We ran DFT-HSE06 on K₂CeW₃O₁₂ (potassium cerium tungsten oxide) in No. 166 and found that its calculated E_gap is 3.34 eV.

We ran DFT-HSE06 on MnYGeO₅ in No. 2 and found that its calculated E_gap is 3.12 eV.